1. MnFeGa2 (Fm-3m, cubic): r²SCAN lowest ω_opt(Γ) (< 0 if imaginary) 147.6 cm^-1